{"compound": "amorphous-phase InGaZnO₄", "system": "In atom (neighbours O at 2.09, 2.17, 2.19, 2.20, 2.33 and 2.60 Å; nearest metal Ga at 3.13 Å; 4.62 Å from the defect) at an O vacancy (charge +1; the missing O was bonded to 1 In, 1 Ga and 2 Zn; nearest metals Ga at 1.8 Å, Zn at 2.1 Å, Zn at 2.1 Å, In at 2.7 Å and In at 3.2 Å)", "method": "r²SCAN", "remark": "not checked against measurements; a learned potential made the glass; this method's Ga and In couplings were 30 to 70% too small in two measured radicals; the isotropic part lacks core polarization; this form is never the stable one in HSE06", "isotropic ¹¹⁵In hyperfine coupling [MHz]": 49.5, "principal ¹¹⁵In hyperfine value (smallest in size) [MHz]": 48.1, "principal ¹¹⁵In hyperfine value (middle in size) [MHz]": 48.4, "principal ¹¹⁵In hyperfine value (largest in size) [MHz]": 51.9}
{"compound": "a-SiO₂ slab with 4.1 surface OH per nm²", "system": "reaction O-H* + Ru(acac)2(CO)2 → O-Ru(acac)(CO)2* + Hacac (Ru(acac)2(CO)2 = bis(acetylacetonato)dicarbonylruthenium) at a full inhibitor layer of (dimethylamino)trimethylsilane (bound by SiMe3(NMe2) + H* → SiC3H9* + C2H7N; 2.8 per nm²), less one molecule per cell,, A = 1.45 nm², P = 10 Pa", "method": "transition-state theory on ωB97M-V//r2SCAN+rVV10", "remark": "not checked against measurements; crowded by its periodic images; from a constrained structure, not a true saddle; one patch of a glass that a learned potential made; the slab has a lower form; the top may be a constrained point on the way into the layer; with estimated vibrations", "log10 of the net rate per site in s⁻¹, ignoring competing reactions (150 °C)": -11.1, "log10 of the net rate per site in s⁻¹, ignoring competing reactions (250 °C)": -9.7, "log10 of the net rate per site in s⁻¹, ignoring competing reactions (350 °C)": -8.8}